{"formula": "orthorhombic Hf2CuGa", "sg": "Amm2, #38", "xc": "r2SCAN", "quadrupole coupling size (Ga) [MHz]": 31.7, "highest NQR line (Ga) [MHz]": 15.9}
{"formula": "monoclinic lanthanum fluoride molybdate", "sg": "C2/m, #12", "xc": "r2SCAN", "quadrupole coupling size (Mo) [MHz]": 3.69, "highest NQR line (Mo) [MHz]": 1.07, "field gradient Vzz (F) [×10²¹ V/m²]": 1.87, "field gradient's asymmetry (F)": 0.91}
{"formula": "SrLa4Al4TiO15", "sg": "Pmma", "xc": "r2SCAN", "quadrupole coupling size (Ti) [MHz]": 8.98, "highest NQR line (Ti) [MHz]": 1.82}
{"formula": "monoclinic Pt6BBi2", "sg": "C2/m, #12", "xc": "r2SCAN", "quadrupole coupling size (Bi) [MHz]": 104, "highest NQR line (Bi) [MHz]": 16.6}
{"formula": "Rh4GaAs", "sg": "Pmc21", "xc": "r2SCAN", "quadrupole coupling size (As) [MHz]": 44.4, "highest NQR line (As) [MHz]": 22.6}
{"formula": "hexagonal RbK4CuAs2", "sg": "P63/mmc, #194", "xc": "r2SCAN+rVV10", "quadrupole coupling size (Cu) [MHz]": 50.4, "highest NQR line (Cu) [MHz]": 25.2, "field gradient Vzz (As) [×10²¹ V/m²]": 0.51, "field gradient's asymmetry (As)": 0.00, "quadrupole coupling size (As) [MHz]": 3.82, "highest NQR line (As) [MHz]": 1.91}
{"formula": "Ra2CdGe2O7", "sg": "P-421m", "xc": "r2SCAN", "quadrupole coupling size (Ge) [MHz]": 41.6, "highest NQR line (Ge) [MHz]": 6.53}
{"formula": "monoclinic RbNaLi6Si2O8", "sg": "C2/m, #12", "xc": "r2SCAN", "quadrupole coupling size (Na) [MHz]": 0.589, "highest NQR line (Na) [MHz]": 0.295}